Ba4ZnSn2WO12 in P4/mmm, carriers: holes by HSE06 (remark: or more) → maximum effective mass of holes over all directions with the HSE06 hybrid functional 50 m₀
Li4AgCl5 in I4/mmm, carriers: both by a calculation of masses (PBEsol's bands fitted to HSE06's, with spin-orbit coupling only for holes) (remark: or more) → maximum effective mass of holes over all directions with the HSE06 hybrid functional 50 m₀